Simulation summary

CuSnGeTe3 (P21/m) was studied in HSE06, where its theoretical band gap with spin-orbit coupling equals 0.00 eV.
MgHf (P-3m1) was studied in r²SCAN, where its theoretical band gap with spin-orbit coupling equals 0.00 eV.